Task: estimate the r2SCAN result for an In atom (neighbours O at 2.12, 2.16, 2.18, 2.22 and 2.33 Å; nearest metal Ga at 2.97 Å; 5.89 Å from the defect) at an O vacancy (charge +1; the missing O was bonded to 1 Ga and 2 Zn; nearest metals Ga at 1.8 Å, Zn at 1.9 Å, Zn at 2.2 Å, Zn at 3.2 Å and Zn at 3.5 Å) in a-InGaZnO4 at a low density of 5.53 g/cm³ (remark: a learned potential made the glass; this form is never the stable one in HSE06).
Answer: atomic s spin population ρ_s in the PAW sphere 0.021 electrons, l = 1 projected spin population in the atom's PAW augmentation sphere 0.021 electrons and d spin density integrated over the atom's PAW sphere 0.013 electrons